Calculated properties

Al$_2$GeSe in I$\bar{4}$2d, biaxial ε$_∥$ = -0.8%, (001) plane by DD-r2SCANH -> calculated smallest direct gap 2.138 eV
Ba2CoB2O6 in R-3m, +1.2% biaxial strain in the (0001) plane by optB88-vdW -> net spin moment 0.27 μB/atom
Pt$_{10}$TaTi in Pmmm by WC -> electronic density of states near the Fermi level (within about 0.4 eV) 0.752 states/eV per atom
Co$_5$Fe$_2$Ni$_5$ in C2/m, biaxial ε$_∥$ = -1%, (010) plane by GGA-PBEsol -> longest Ni bond length in the first coordination shell 2.482 Å, relative change in the (010) interplanar spacing 1.160 %